| Formula | System | Functional | Mean La-C bond length [Å] | Mean La-B bond length [Å] | Shortest intermolecular B-H contact [Å] | Shortest intermolecular H-H contact [Å] | Shortest intermolecular C-B contact [Å] |
|---|---|---|---|---|---|---|---|
| solid La(C17H29)2(BH4) (C17H29 has SMILES CC(C)(C)c1cc(C(C)(C)C)[c-](C(C)(C)C)c1) | hypothetical molecular crystal isostructural with its dysprosium counterpart, space group C2/c, 2 formula units per primitive cell | rev-vdW-DF2 | 2.833 | 2.848 | 2.69 | 2.07 | 3.70 |